MoSi2-type FeAl2 in I4/mmm
functional: MACE-MPA-0 (machine-learned potential)
remark: without LO-TO splitting
top optical phonon: 421 cm-1

Mo2S3Se in P-3m1, P-3m1 order with 20% unlike pairs
functional: GFN1-xTB (tight binding)
remark: doubtful: it relaxed to a cell whose proportions differ from the given one's by over 8%
volume: 18 Å³/atom